Calculated properties

Within HSE06+D3(BJ), an S-vacancy–F complex near the interface of h-BN on a single MoS₂ layer (1L-MoS₂ side of interface 1, defect-interface separation 1.5 Å) (remark: one site in one model; includes a wider rearrangement of the stack; a broken-symmetry spin state; not checked against measurements) is found to have a binding energy (positive if bound) relative to interstitial F 0.2 Å into the monolayer MoS2 (Fermi level at the CBM of monolayer MoS2) of 1.2 eV.